Formula; Space group; Functional; B_0 [GPa]
Sr4O3; P-43m; MACE-MPA-0 (machine-learned potential); 28
Cu3Ge2Sc3Si; P-62m; PET-OMAD-S (machine-learned potential); 108